Simulation summary

Task: estimate the r2SCAN+rVV10 result for triclinic Mg₂MoSe₃ [P1].
Answer: atomic volume 20.5 Å³/atom

Task: estimate the r2SCAN result for monoclinic GeMoO₄ [P2₁].
Answer: atomic volume 10.2 Å³/atom